Computed values

crystal; case; method; remark; result
Si(001)-(2×1):H surface; band of the Si-H stretch of SiH bonded to three Si (one mode per cell) at the reacting site before the step BH3(g) + H* → BH2* + H2(g) (at a surface Ge atom next to Si), lateral cell size 2.4 nm²; DFT (PBEsol); "not checked against measurements; rough, from few k-points"; infrared intensity (per cell, summed over both in-plane directions) 19 km/mol
α-cristobalite SiO2(101) with 4.9 NH2 per nm²; band of the symmetric C-H stretch of CH3 bonded to C (3 modes per cell) at the reacting site after the step N-H* + Hf(NEtMe)4 → N-Hf(NEtMe)3* + HNEtMe, 1.6 nm² cell; rev-vdW-DF2; "not checked against measurements; one of several forms of this termination; the product may have lower forms"; infrared intensity (per cell, field normal to the surface) 1.4 km/mol